{"compound": "wurtz-stannite Ag2MnS4Sn", "method": "r²SCAN", "nearest neighbours (Mn–S) [Å]": 2.40, "nearest neighbours (Sn–S) [Å]": 2.41, "nearest neighbours (Ag–S) [Å]": 2.53}
{"compound": "SrMn3Ge2", "space_group": "P63/mmc", "method": "r²SCAN", "nearest neighbours (Mn–Ge) [Å]": 2.55, "nearest neighbours (Mn–Mn) [Å]": 2.70, "nearest neighbours (Sr–Ge) [Å]": 3.26}
{"compound": "B2Lu3Ni7", "space_group": "P6_3/mmc, #194", "method": "r²SCAN", "nearest neighbours (Ni–B) [Å]": 2.03, "nearest neighbours (Ni–Ni) [Å]": 2.47, "nearest neighbours (Lu–B) [Å]": 2.87, "nearest neighbours (Lu–Ni) [Å]": 2.87}
{"compound": "GdO9Os3", "space_group": "P2_1/m, #11", "method": "r²SCAN", "nearest neighbours (Os–O) [Å]": 1.84, "nearest neighbours (Gd–O) [Å]": 2.33}
{"compound": "MgP4Si2Sr", "space_group": "I-4, #82", "method": "r²SCAN", "nearest neighbours (Si–P) [Å]": 2.22, "nearest neighbours (Mg–P) [Å]": 2.69, "nearest neighbours (Sr–P) [Å]": 2.96}
{"compound": "AsCuIrO6", "space_group": "P-31c, #163", "method": "r²SCAN", "nearest neighbours (As–O) [Å]": 1.85, "nearest neighbours (Ir–O) [Å]": 1.95, "nearest neighbours (Cu–O) [Å]": 2.10}
{"compound": "As4Hf2Ni2Rh2Ti", "space_group": "Pm, #6", "method": "r²SCAN", "nearest neighbours (Ni–As) [Å]": 2.33, "nearest neighbours (Rh–As) [Å]": 2.44, "nearest neighbours (Ti–As) [Å]": 2.51, "nearest neighbours (Hf–As) [Å]": 2.75}
{"compound": "CuLi3S2", "space_group": "Ibam, #72", "method": "r²SCAN", "nearest neighbours (Cu–S) [Å]": 2.15, "nearest neighbours (Li–S) [Å]": 2.44}
{"compound": "C28H22CuN8O6", "space_group": "P-1, #2", "method": "r2SCAN+rVV10", "nearest neighbours (Cu–O) [Å]": 1.93}
{"compound": "AgLa2S5Y", "space_group": "Cmc2_1, #36", "method": "r²SCAN", "nearest neighbours (Ag–S) [Å]": 2.43, "nearest neighbours (Y–S) [Å]": 2.63, "nearest neighbours (La–S) [Å]": 2.93}
{"compound": "Ba2N2Si", "space_group": "Cmce, #64", "method": "r²SCAN", "nearest neighbours (Si–N) [Å]": 1.70, "nearest neighbours (Ba–N) [Å]": 2.77}
{"compound": "Cu2Ge3Y3", "space_group": "Cmcm, #63", "method": "r²SCAN", "nearest neighbours (Cu–Ge) [Å]": 2.45, "nearest neighbours (Y–Ge) [Å]": 2.95}